DFT results

[r2SCAN meta-GGA] Cr5Rh6Ga in No. 71: mean Bader charge on chromium atoms = 0.85 e, mean Bader charge on rhodium atoms = -0.78 e, mean Bader charge on gallium atoms = 0.44 e
[r2SCAN meta-GGA] Ir2ZnGe in No. 123: average volume per atom = 13.8 Å³ per atom